- NaTi2O4 (Fd-3m, cubic), neutral Ti vacancy, 28-atom cell, from the pure elements: DFT (PBEsol) formation energy E_f 3.40 eV